Simulation summary

ωB97M-V//ωB97X-D3(BJ) predicts that the ligand-exchange pathway from SiHI2CH2CH3 + Zn(C2H5)2 to SiI2(CH2CH3)2 + ZnH(C2H5) in the gas phase has an Eckart transmission coefficient for the highest-energy transition state at 100 °C of 1, an Eckart transmission coefficient for the highest-energy transition state at 200 °C of 1, an Eckart transmission coefficient for the highest-energy transition state at 300 °C of 1 and an Eckart transmission coefficient for the highest-energy transition state at 400 °C of 1.

PBEsol (partly with r2SCAN force constants) + T-matrix and Boltzmann transport predicts that an Al_{In} center in rhombohedral indium gallium zinc oxide (R3m, rhombohedral) (RTA, T = 300 K, defect concentration 1×10²⁰ cm⁻³, charge state 0, ordered model) (remark: the same calculation in r2SCAN missed its lab check; the real, disordered material conducts heat much less well) has a phonon mean free path at 50% cumulative thermal conductivity of 180 nm.

r2SCAN+rVV10 predicts that the etch step *Ge + *OH + HCl(g) → *Ge-Cl + H2O(g) (HCl turning OH into H2O; once the site has reacted with 1 HCl) on bare rutile GeO2(110) slab (cell area 1.07 nm²) (remark: sensitive to the slab's thickness) has a position of the slab's highest occupied electronic level after the step and loss of any gaseous product (vacuum level set to zero) of -8.56 eV, an E_LUMO − E_vac of the slab (after the step, any gaseous product desorbed) of -6.38 eV and a Δμ per cell along the outward normal (final minus initial surface, any gaseous product removed) of -0.32 e Å.

DD-PBE0 on HSE06 geometries predicts that In on Sn's site in rutile SnO2 (P42/mnm) (charge +1, spin 1, about C2v symmetry, nucleus: In with 6 O at 2.06 to 2.31 Å, part of the defect, 2.3 Å from the atom with the most spin) (remark: the isotropic part lacks core polarization) has a Fermi contact hyperfine parameter a of ¹¹⁵In of -43.8 MHz and an axial component of the ¹¹⁵In hyperfine tensor, (A∥ − a_iso)/2 of -1.10 MHz.

HSE06 gives O interstitial near the o-Hf0.5Zr0.5O2(100)/a-SiO2 interface (0.2 Å into the orthorhombic Hf0.5Zr0.5O2 from interface 1, bonded to 1 Hf + 2 Zr at charge +1, bonded to 1 Hf + 2 Zr at charge -2) (remark: one site in one model; a metastable level; the defect moves or rebonds away from this site; this method missed its lab check) an ε(-1/-2) − E_VBM, a-SiO2 of 1.81 eV and a CTL (-1/-2) depth below the a-SiO2 CBM of 5.67 eV.

HSE06 predicts that a S_{O}-Y_{Hf} pair in monoclinic hafnia (P2_1/c, monoclinic) (charge 0, spin 1/2, on the O site with 3 Hf at a mean 2.08 Å, about C1 symmetry, nucleus: Hf with 6 O at 2.05 to 2.24 Å and 1 S at 2.44 Å, 2.44 Å from the atom with the most spin) (remark: this charge is never the stable one; the isotropic part lacks core polarization) has a ¹⁷⁷Hf A-tensor eigenvalue of smallest magnitude of 3.65 MHz, a hafnium-177 hyperfine interaction tensor eigenvalue with the middle absolute value of 4.37 MHz and a largest-magnitude principal value of the ¹⁷⁷Hf hyperfine tensor of 12.6 MHz.

DD-r2SCAN gives a Si_{Hf}-Va_{O} pair in zircon-type hafnium silicate (lowest-energy configuration for each charge state) (remark: not checked against measurements) a P_min (q = +2, EF at VBM), lowest principal value of the elastic dipole tensor Pij (P > 0 for expansion) of -32.4 eV, a P2 (principal elastic dipole components ordered P1 ≤ P2 ≤ P3, positive = expansive), q = +2, EF = E_VBM of -10.0 eV and a largest eigenvalue of the defect force-dipole tensor at charge +2, with the Fermi level at the valence band edge (positive when the defect expands the lattice) of -0.6 eV.

binary-encounter-Bethe (BEB) theory on G0W0 levels//ωB97X-D3(BJ) gives gaseous AsH2 (name: arsenic dihydride) (remark: not checked against measurements) a total electron-impact ionization cross section at 10 eV of 0.0750 Å², a total electron-impact ionization cross section at 12 eV of 0.456 Å², a total electron-impact ionization cross section at 15 eV of 1.39 Å², a total electron-impact ionization cross section at 20 eV of 2.72 Å², a total electron-impact ionization cross section at 30 eV of 4.33 Å² and a total electron-impact ionization cross section at 50 eV of 5.16 Å².

PBEsol predicts that the band of the N-H stretch of hydrogen-bonded NH2 bonded to Mo (one mode per cell) at the reacting site after the step O-MoOCl3* + NH3 → O-MoOCl2(NH2)* + HCl (earlier: MoOCl4 binds at O-H and loses Cl as HCl) on α-cristobalite SiO2(101) with 4.9 single silanols per nm² (1.6 nm² cell) (remark: the product may have lower forms) has a d_avg of the bonds involved in the stretching mode of 1.042 Å.

r2SCAN predicts that an O atom (bonded to 2 In, 1 Ga and 1 Zn; 2.77 Å from the defect) at an O vacancy holding one H (charge -1; as H on metal; the missing O was bonded to 1 In, 1 Ga and 1 Zn; nearest metals Ga at 1.5 Å, In at 1.8 Å, Zn at 2.1 Å, In at 3.6 Å and In at 3.6 Å) in amorphous mixed oxide of indium, gallium and zinc in the atomic proportions 2:1:1 (remark: not checked against measurements; a learned potential made the glass; it may ionize in a larger cell; metals trap two of the electrons, and in HSE06 such forms are almost never as stable as charge +1; without the cell's charged background, about 0.2 eV higher per unit of positive charge; with the core hole its sign may differ) has an initial-state oxygen 1s core-electron binding energy minus its mean value in the film without defects of -0.22 eV and a defect-induced initial-state shift in the O 1s binding energy of the same atom of 0.06 eV.

r2SCAN predicts that the bcc W Σ5 (310)[001] symmetrical tilt grain boundary containing N (interstitially segregated, 3.15 solute atoms per square nanometre) (remark: the solute changed the boundary's structure) has a minimum N–W separation of 1.99 Å, a Bader charge qB of the N impurity of -1.55 e and a GB expansion along the plane normal, referenced to the clean GB of 0.18 Å.

optB88-vdW//rev-vdW-DF2 gives SiH2Cl2* → SiHCl2* + H* over Si-terminated NiSi2(111) in the presence of 5.2 CH2CHCH2 per nm² (supercell area of 1.15 nm²) (remark: the same calculation in rev-vdW-DF2 missed its lab check on clean surfaces' barriers; the layer has a lower arrangement that the search missed; the barrier may be too high, as the path starts above the reactants' lowest state; the surface itself rearranges; the layer rearranges into a higher form than its reference, and a lower one may exist; the search may have missed a lower arrangement of the layer) an Ea,app (from the gas-phase reactant) of 1.43 eV and an ETS(covered) − ETS(clean), both relative to the gas phase of 1.33 eV.

r2SCAN+rVV10//rev-vdW-DF2 predicts that CH3CH(CH3)NH on η2-CuAl(001) with mixed Al/Cu termination (cell axes ordered b < c < a) (remark: the same calculation in rev-vdW-DF2 missed its lab check) has a formation energy referenced to gas-phase CH4, NH3 and H2 of 0.90 eV.

harmonic transition-state theory on RPBE//rev-vdW-DF2 gives SiH2Cl2* → SiH2Cl* + Cl* on Br-precovered, Si-terminated TaSi2(10-12) (7.9 Br/nm²) (supercell area of 1.53 nm²) (remark: the surface itself rearranges; an adsorbed state may be short-lived; it may split as it lands; the layer has a lower arrangement that the search missed; the layer rearranges into a higher form than its reference, and a lower one may exist; may include a further rebuilding of the surface; only an estimate, as no saddle converged; the reactant is unbound in this method, so this means little) a lg(k_fwd/s⁻¹) at 200 °C of -25.8, a lg(k_fwd/s⁻¹) at 300 °C of -19.5 and a lg(k_fwd/s⁻¹) at 400 °C of -15.0.

r2SCAN predicts that antipolar o-ZrO2 (Pbca) with 3.12% Zn cation substitution compensated by 1.56% vacancies on the O sublattice (εxx = εyy = +2% referred to the polar phase's (001) plane, this phase's own lowest-energy orientation, one SQS realization, Zr31ZnO63) (remark: not checked against measurements) has a shortest pseudocubic lattice parameter of 4.966 Å, a median of the three pseudocubic lattice parameters of 5.171 Å and a maximum pseudocubic lattice parameter of 5.386 Å.

RPBE ΔSCF on r2SCAN+rVV10 geometries gives a surface Co atom (bonded to 9 Co, and to C of the adsorbate; 0.1 Å above the adsorbate-free surface's top heavy atom; one of 3 alike) beside reacted COS (split into CO (on Co) and S (on Co)) on Co(0001) (clean surface) (1.19 nm⁻² coverage) (remark: its lab check passed, but had no case like this; its calibration, in a metal, may not carry over; other products may be lower; about the mean of a spin-split line) a Co 2p3/2 BE (vs. EF, one-point calibration to experiment) of 778.17 eV.

r2SCAN on HSE06 geometries gives Ta on Ga's site in zinc-blende GaP (F-43m) (charge 0, spin 1, about Td symmetry, nucleus: Ga with 4 P at 2.35 to 2.37 Å, 3.89 Å from the atom with the most spin, mean of 12 alike) (remark: the isotropic part lacks core polarization; in a test radical the isotropic part was over 25% off the all-electron value) a Fermi contact term for ⁶⁹Ga of 89.9 MHz and a ⁶⁹Ga anisotropic hyperfine parameter b (A∥ = a + 2b) of 3.11 MHz.

r2SCAN gives a Ga atom (bonded to 4 O; to 5 O without the defect; 3.02 Å from the defect) at interstitial H (charge +1; as a hydroxyl; nearest metals Ga at 2.4 Å, Ga at 2.6 Å, In at 2.7 Å, Ga at 2.8 Å and Ga at 3.0 Å) in amorphous In-Ga-Zn oxide (In:Ga:Zn = 2:3:1) (remark: not checked against measurements; a learned potential made the glass; without the cell's charged background, about 0.2 eV higher per unit of positive charge; with the core hole its sign may differ) an initial-state gallium 1s core-electron binding energy minus its mean value in the film without defects of -0.10 eV and a defect-induced initial-state shift in the Ga 1s binding energy of the same atom of -0.13 eV.

HSE06-D3(BJ)//r2SCAN+rVV10 gives the reaction NiCl2* + NH3(g) → NiCl2(NH3)* at a top Ni atom (originally bonded to 5 O) on pristine NiO(100) surface (1.38 nm² supercell) (remark: not checked against measurements) an energy of reaction for ligand uptake of -0.99 eV.

LAK on r2SCAN geometries gives an O atom (bonded to 4 Ga at 1.93 to 2.20 Å) in amorphous Ga2O3 (defect-free, quenched sample 8) (remark: such values missed their lab check; a learned potential made the glass) an electric quadrupole coupling constant C_Q of the O-17 nucleus of -2.05 MHz.

TASK on r2SCAN geometries gives AlN (P63mc) with Se on 1.39% of the N sites (6.7×10²⁰ cm⁻³) (periodic array of neutral dopants, at the undoped r2SCAN lattice, site symmetry m, no spin-orbit coupling) (remark: not checked against measurements; other states lie between the host-like edges) a computed gap between occupied and unoccupied bands of the doped supercell at the sampled k-points of 1.454 eV.

HSE06 on r2SCAN geometries gives an O atom (bonded to 2 In and 2 Ga; to 2 In and 1 Ga without the defect; 2.83 Å from the defect) at an O vacancy with one H 2.4 Å away (charge -1; as H on metal; the missing O was bonded to 1 In and 2 Ga; the metals nearest to the vacant site are Ga at 1.3 Å, In at 1.9 Å, Ga at 2.2 Å, Ga at 3.6 Å and In at 3.6 Å) in amorphous In-Ga oxide (In:Ga = 1:1) (remark: such values missed their lab check; a learned potential made the glass; metals trap two of the electrons, and in HSE06 such forms are almost never as stable as charge +1) an electric quadrupole coupling constant C_Q of the O-17 nucleus of 4.50 MHz.

r2SCAN on r2SCAN+rVV10 geometries gives the reaction S-S + NH3 → S-NH2 + H-S of one molecule with one S-S bond in vitreous GeS2 (one bond chosen as typical (2.06 Å), attacked S coordinated by 1 S and 1 Ge, leaving S by 1 S and 1 Ge, angle to the bond 94°) (remark: barely checked against measurements; a learned potential made the glass; other bonds change too; probably about 0.2 eV too low, to judge by coupled cluster on molecules; the highest of 2 saddles; includes the molecule's move from another atom, where it may react more easily) an energy barrier relative to the most stable pre-reaction complex at the bond of 2.16 eV.

optB88-vdW//rev-vdW-DF2 gives the reaction SiH3Cl* → SiH2Cl* + H* on Si-terminated PtSi(011) (axes b < a < c) precovered with 6.3 Cl per nm² (1.58 nm² cell) (remark: the same calculation in rev-vdW-DF2 missed its lab check on clean surfaces' barriers) a reaction barrier measured from the adsorbed reactant of 0.79 eV and an Ea,app (from the gas-phase reactant) of 0.43 eV.